Simulation summary

With r2SCAN, we obtain for N substituting for C (site 6 of 6) in GeSi3C3Sn (space group P1) (1 in 12) (remark: doubtful: a label or description may not fit the structure that was computed) an average distance from the impurity site to the 4 nearest atoms of 2.053 Å. With r2SCAN, we obtain for Bi substituting for Ca in SrCa2As2 (space group P-3m1) (1 in 12) (remark: doubtful: a label or description may not fit the structure that was computed) an average distance from the impurity site to the 4 nearest atoms of 3.052 Å. Calculations on Cu substituting for Co in LaCoAs2 (space group C2/m) (1 in 8) with r2SCAN yield an average distance from the impurity site to the 4 nearest atoms of 2.455 Å. Calculations on N_As (site 3 of 6) in GaBAs2 (space group No. 156) (1 in 24) with r2SCAN (remark: doubtful: the result may have an error that comes from the set-up or the analysis) yield an average distance from the impurity site to the 4 nearest atoms of 1.897 Å. With r2SCAN, we obtain for Cl_O (next to 1 Mg and 3 Mo) in Mo2MgO5 (space group No. 63) (1 in 30) an average distance from the impurity site to the 4 nearest atoms of 2.523 Å. With r2SCAN, we obtain for Ga_Hg (site 3 of 3) in Hg3Cd5Te8 (space group No. 8) (1 in 9) (remark: doubtful: the k-mesh, or the interpolation on it, may be too coarse) an average distance from the impurity site to the 4 nearest atoms of 2.720 Å. With r2SCAN, we obtain for Sc_Mo (site 2 of 2) in Mo2Zn3O9 (space group No. 11) (1 in 4) an average distance from the impurity site to the 4 nearest atoms of 1.967 Å and a relative change in volume per atom of 0.233 %. With r2SCAN, we obtain for Ta_Ga in chalcopyrite GaCuS2 (space group No. 122) (1 in 8) (remark: doubtful: two programs disagree under PBEsol) an average distance from the impurity site to the 4 nearest atoms of 2.381 Å. Calculations on In_Cu (site 1 of 2) in SnZnCu2O4 (space group No. 25) (1 in 8) with r²SCAN+D3(BJ) yield an average distance from the impurity site to the 4 nearest atoms of 2.129 Å. Calculations on Cd_In in In3AuRh2Y3 (space group No. 189) (5.56% Cd) with r2SCAN (remark: doubtful: differences from other cells or methods may come from unequal k-meshes, smearings or other settings) yield an average distance from the impurity site to the 4 nearest atoms of 2.845 Å. Calculations on Ta_V in VAgO3 (space group No. 15) (1 in 8) with HSE06 yield an average distance from the impurity site to the 4 nearest atoms of 1.852 Å and a relative change in volume per atom of 1.973 %. With r2SCAN, we obtain for Ga_Cd (site 5 of 7) in Cd7STe6 (space group No. 160) (1 in 21) (remark: doubtful: the k-mesh, or the interpolation on it, may be too coarse) an average distance from the impurity site to the 4 nearest atoms of 2.648 Å.